With DD-PBE0 on HSE06 geometries, we obtain for zinc at the aluminum position (Zn_{Al}) in α-aluminum(III) oxide (space group R-3c) (charge +1, spin 1, about C3 symmetry, nucleus: Al with 6 O at 1.84 to 1.99 Å, 1.99 Å from the atom with the most spin) a ²⁷Al nuclear quadrupole coupling constant (NQCC) of 4.38 MHz and a Voronoi spin population of the atom of -0.010 electrons.
Calculations on the oxygen interstitial (O_{i}) in AlN (aluminium nitride) (charge -1, spin 1/2, about Cs symmetry, nucleus: Al with 1 O at 1.73 Å and 3 N at 1.88 Å, 3.14 Å from the atom with the most spin) with PBEsol on HSE06 geometries (remark: this charge is never the stable one) yield a ²⁷Al nuclear quadrupole coupling constant (NQCC) of 10.6 MHz and a Voronoi spin population of the atom of 0.002 electrons.